Calculated properties

r²SCAN+rVV10 run on Cs2LiBiCl6 (space group Fm-3m) (remark: without LO-TO splitting) finished: highest optical phonon frequency at Γ = 283 1/cm